DFT results

HSE06 gives Cs2H6MnNa (P-3m1) (-3% biaxial strain in the (0001) plane) a net moment of 0.20 μB/atom.